First-principles data

We ran RPBE ΔSCF on r²SCAN+rVV10 geometries on an Al atom (bonded to 3 C, and to N of the surface) of intact adsorbed AlEt3 on bare cubic TaN(100), distorted (coverage 0.65 per nm²) (remark: not checked against measurements; the thin slab distorts; the surface is metastable, as it has a lower form; the slab is probably too thin, so it may be 0.4 eV off) and found that its core-level Al 2p3/2 binding-energy shift (relative to Al bonded to 3 C in gaseous AlEt3, after adding the adsorbate-free surface's work function) is -2.20 eV. When the Ca_Hf defect in ordered Hf₀.₅Zr₀.₅O₂ [#65] (μi = μi(pure element) for every species) is calculated with rev-vdW-DF2 with HSE06 band edges (remark: not checked against measurements), the defect formation energy at mid-gap is 2.92 eV and the lowest-formation-energy charge state at midgap is -2 e. We ran r²SCAN+rVV10 on Mg-substituted rocksalt BaO (1 Mg_Ba per 16-f.u. cell) (SG R3m, σij = 0, pseudocubic a ≤ b ≤ c) (remark: not checked against measurements) and found that its a-axis lattice constant is 5.491 Å, its lattice parameter b is 5.491 Å, its unit cell parameter c is 5.491 Å, its formula-unit volume is 41.39 Å^3 and its maximum angular distortion of the unit cell from 90° is 0.3 degrees. We ran PBEsol on polar orthorhombic (Pca21) Hf0.75Zr0.25O2 with Ge on 6.25% of the cation sites (stress-free, one quasi-random Hf23Zr7Ge2O64 cell, uniform polarization reversal with the polar and spacer layers swapping roles) (remark: not checked against measurements) and found that its end-point energy difference of the switching path (final minus initial) at fixed dopant arrangement is -1.7 meV per formula unit and its spontaneous polarization Ps (half the switched charge along c) is 45.7 μC cm⁻². We ran r²SCAN on one added atom of sodium in IrSi [#62] (in an Ir site, the original Ir pushed off it) and found that its q_Bader(Na) is 0.77 e, its local magnetic moment on Na is 0 μ_B, its defect relaxation volume is 24.3 Å^3, its d_min(Na-Si) is 2.61 Å and its d_min(Na-Ir) is 2.69 Å. When B on Si's site next to F on C's site in 4H-SiC [P63mc] (4H polytype, charge +1, spin 1/2, on the hexagonal site of Si and the quasi-cubic site of C, about C1 symmetry, nucleus: B with 3 C at 1.63 to 1.64 Å, part of the defect, 3.68 Å from the atom with the most spin) is calculated with HSE06 (remark: this charge is never the stable one; in a test radical the isotropic part was over 25% off the all-electron value), the boron-11 hyperfine tensor eigenvalue closest to zero is 2.30 MHz, the principal ¹¹B hyperfine coupling constant with the second-largest absolute value is 2.62 MHz, the largest-magnitude principal value of the ¹¹B hyperfine tensor is 11.4 MHz and the core spin-polarisation contribution to the ¹¹B Fermi contact term is -3.60 MHz. When the Ga_P defect in cubic InP [#216] (charge +3, spin 1/2, about Cs symmetry, nucleus: P with 4 In at 2.51 to 2.58 Å, 4.52 Å from the atom with the most spin, mean of 2 alike) is calculated with PBEsol on HSE06 geometries (remark: this charge is never the stable one; the isotropic part lacks core polarization; in a test radical the isotropic part was over 25% off the all-electron value), the ³¹P Fermi contact hyperfine constant is 34.9 MHz and the dipolar ³¹P hyperfine coupling T (A∥ = A_iso + 2T) is 16.5 MHz. We ran r²SCAN on diffusion of the O vacancy along the Σ3 (112)[1-10] symmetric tilt grain boundary in rock-salt MgO (defect charge 0) (remark: this method missed its lab check; not relaxed in its magnetic state) and found that its excess migration barrier over bulk for the easiest direction is -1.89 eV and its migration barrier in the easiest direction minus the bulk's, plus the segregation energy is -2.70 eV. We ran r²SCAN+rVV10 on initially bare Ru(10-10), after adsorbing 6.5 Br per nm² (0.92 nm² cell) (remark: r2SCAN+rVV10's magnetism here may be an artefact) and found that its Bader charge state (average net charge) of newly added Br attached to 3 Ru is -0.36 e and its mean Br-Ru bond length for added Br bonded to 3 Ru is 2.644 Å. We ran HSE06 on r²SCAN geometries on an O atom (bonded to 2 Ga and 1 Zn; 3.67 Å from the defect) at interstitial H (charge -1; as a hydroxyl; nearest metals Ga at 2.5 Å, Zn at 2.5 Å, Ga at 2.5 Å, Ga at 2.5 Å and Ga at 2.7 Å) in non-crystalline In–Ga–Zn oxide with [In]:[Ga]:[Zn] = 1:4:1 (remark: such values missed their lab check; a learned potential made the glass; metals trap two of the electrons, and in HSE06 such forms are almost never as stable as charge +1; includes a lasting rearrangement of the glass) and found that its ¹⁷O C_Q is 4.88 MHz. We ran rev-vdW-DF2 on HfH(cyclo[CCHCHCHCH])Cp(NH)Cl adsorbed on Hf/N-terminated HfN(100) (remark: some starts fell apart, so it may be short-lived) and found that its max. Hf-C bond length (adsorbate) is 2.55 Å, its r_max(C–C), adsorbate-internal bonds is 1.45 Å, its Hf–Cl bond length in the adsorbate is 2.76 Å, its Hf–H bond length in the adsorbate is 2.06 Å and its Hf–N bond length in the adsorbate is 2.05 Å. We ran RPBE//rev-vdW-DF2 on Ni(tmeda)Cl2 adsorbed on Al-terminated Ni2Al3(10-11) (tmeda: tetramethylethylenediamine) (remark: the same calculation in rev-vdW-DF2 missed its lab check; may be bound too weakly, as this method favours another spin) and found that its ΔE_ads (negative for stable adsorption) is -3.09 eV and its ΔEf (vs. Ni(s), CH₄(g), NH₃(g), HCl(g), H₂(g)) is 3.74 eV. We ran r²SCAN+rVV10 on r²SCAN geometries on decohesion at a (111) layer of lead atoms substituting for rhodium in Rh [#225] (4.0 Pb atoms/nm² (1 per 4 primitive surface cells), charge-neutral supercell, cleaved between atomic layers 2.19 Å apart) (remark: the same calculation in r2SCAN missed its lab check; r2SCAN probably overstates the clean faces' magnetism) and found that its change in relaxed work of separation per Pb atom (bulk-to-surface segregation energy, negative if embrittling) is -2.29 eV and its relative change in relaxed cleavage energy compared with the pristine crystal is -27.5 %. When V_O–S complex near the a-HfO₂/a-In₂O₃ interface (a-In₂O₃ side of interface 1, d = 6.5 Å) is calculated with HSE06 (remark: one site in one model; a lower structure may be missing; includes a wider rearrangement of the stack; not checked against measurements), the binding energy of S relative to a free S atom (positive if bound), Fermi level at the VBM of amorphous In₂O₃ is 3.38 eV. We ran DD-RSH-CAM on the Cd_Ti defect in rhombohedral TiBaO₃ and found that its nearest-neighbor Cd-O distance (charge state 0) is 2.20 Å, its displacement of Cd from the lattice site in charge state 0 is 0.18 Å, its nearest-neighbor Cd-O distance (charge state -2) is 2.21 Å and its displacement of Cd from the lattice site in charge state -2 is 0.12 Å. We ran ωB97M-V//ωB97X-D3(BJ) on the reactant complex (RC) of the protolysis TaFI₄(g) + HF(g) → TaF₂I₃(g) + HI(g) (multiplicity = 1) (remark: not checked against measurements) and found that its H − H(separated reactants) at 298 K is -25.1 kJ/mol. We ran PBEsol ΔSCF on r²SCAN+rVV10 geometries on a W atom (in C5O5W; bonded to 5 C, and to Ge of the surface) of reacted W(CO)6 (split into C5O5W (on Ge) and CO (on Ge)) on clean Ge(100)-p(2×2) with buckled dimers (areal coverage of 0.78 per square nanometer) (remark: its lab check passed, but had no case like this; its calibration, in a metal, may not carry over; other products may be lower; less sure for a transition metal in a compound) and found that its W 4f7/2 core-level binding energy (CLBE, from the surface's pre-adsorption vacuum level, aligned to one measured peak) is 35.78 eV. When the aqueous cleavage of the Si-O bond of Si(OH)2F-OSiH3 (a cluster model of SiO2) by HF2⁻ (2 further explicit waters, etchant at 1 mol/L, associative path) is calculated with r²SCAN-D4/SMD//B3LYP-D4 (remark: this method missed its lab check; rough, as its top isn't a saddle), the effective activation Gibbs energy at 25 °C (maximum rise above the lowest preceding minimum, reactants included) is 25.2 kJ/mol and the base-10 logarithm of the per-bond Eyring rate in s⁻¹ at 25 °C and an etchant concentration of 1 mol L⁻¹ is 8.4. When heavily N-doped Si₃Ge (P-4m2) with 1.04% substitution on the Si sublattice (3.8×10²⁰ cm⁻³) (ordered alloy, neutral-dopant supercell, site adjacent to 4 Si atoms, cell held at the pristine r2SCAN lattice, mirror-only site symmetry, spin-orbit coupling omitted) is calculated with LAK on r²SCAN geometries (remark: not checked against measurements; another form is close in energy, and other methods may prefer it), the energy of the lowest majority-spin VBM-derived level relative to the undoped VBM is -0.035 eV, the spectral weight of the lowest level of the split valence band edge (majority spin) is 57 %, the majority-spin VB edge shift (doped − undoped), second-lowest split level is 0.046 eV and the spectral weight of the 2nd-lowest sublevel of the split VB edge for majority spin is 37 %. When the recoil ejection of F from the surface of initially bare Mo(100), then modified (added F: 20.2 per nm²) (kick along the outward normal to the F atom, which has 1 F-Mo bond to the surface and is outermost, 0.79 nm² cell at 0 K) is calculated with RPBE on r²SCAN geometries (remark: the same calculation in r2SCAN missed its lab check on differences between elements' cohesive energies; may be of another electronic state than r2SCAN's; not converged with the k-mesh), the vertical dissociation energy for removing a neutral fluorine atom at fixed geometry is 5.61 eV. When a surface O atom (bonded to 2 Hf, and to Al of the adsorbate; level with the adsorbate-free surface's top heavy atom) beside intact adsorbed AlCl3 on bare m-HfO₂(1̄11) surface (areal coverage of 0.76 per square nanometer) is calculated with HSE06 ΔSCF on r²SCAN+rVV10 geometries (remark: its lab check passed, but had no case like this), the O 1s core-level binding energy (CLBE, from the surface's pre-adsorption vacuum level, aligned to one measured peak) is 535.58 eV and the O 1s CLS relative to the substrate component is 0.09 eV. We ran r²SCAN on CoAl [Pm-3m] (under a constant hydrostatic pressure of 8 GPa, in tension along [111], other stresses relaxed, stress and strain counted from the hydrostatic state) (remark: run without spin, though a magnetic state lies lower at the highest stress) and found that its tensile stress (true) at 30% extension is 38.7 GPa and its tensile stress (true) at 32.5% extension is 38.0 GPa. When the reaction Al(N(CH3)2)2Br* → Al(N(CH3)2)Br* + N(CH3)2* on Al-terminated D023-ZrAl3(110) is calculated with RPBE//rev-vdW-DF2, the forward activation barrier from the adsorbed reactant is 0.60 eV and the ETS − E(gas-phase reactant) is -0.90 eV. When an ordered monolayer of the phosphonic acid C6H7O3P (R-PO(OH)2 → RPO3H* + ½ H2, R = phenyl) on clean Nb(110) single-crystal surface (packing density 3.72 molecules/nm², 2 per supercell) is calculated with optB88-vdW on rev-vdW-DF2 geometries (remark: not checked against measurements; noisy by about 0.05 eV), the substrate workfunction (WF) before SAM deposition is 4.70 eV.